First-principles data

cyclo[C(CHCH2)CHCHCHCH] adsorbed on Ni-terminated δ-Ni2Si(100) (axes b < a < c); RPBE//rev-vdW-DF2 (remark: the same calculation in rev-vdW-DF2 missed its lab check); E_form using CH4 gas and H2 gas as references: 8.31 eV
O_i defect in amorphous In-Ga oxide, cation ratio In:Ga = 3:1, at a site where it rests at charge 0 as a peroxide ion, with O bonded to In at 2.16 Å, In at 2.25 Å, In at 2.45 Å, and O bonded to Ga at 2.01 Å, In at 2.10 Å, Fermi level at the conduction band minimum, against ½O2; HISS (remark: a learned potential made the glass; not checked against measurements, and a related check on crystals missed; one site in one model); energy required to form the defect in charge state 0: 0.71 eV; energy required to form the defect in charge state -2: -1.25 eV